Formula & System & Theory & Remark & Base-10 logarithm of the binding constant K at 25 °C \\
\hline
the aqueous equilibrium [Al(H2O)6]³⁺ + SO4²⁻ ⇌ [Al(SO4)(H2O)5]⁺ + H2O & ligand, in any protonation state: sulfate & LC-ωPBE-D3(BJ)/SMD//B3LYP-D4 with no outer waters & the same calculation in ωB97M-V/SMD missed its lab check; the method's mean absolute error on like measurements is 8.8 log units & 17.6 \\
[PtCl(H2O)3]+ + Cl- = [PtCl2(H2O)2] + H2O (aqueous) & - & ωB97M-V/C-PCM//B3LYP-D4 with no outer waters & the same calculation in ωB97M-V/SMD missed its lab check & 13.9 \\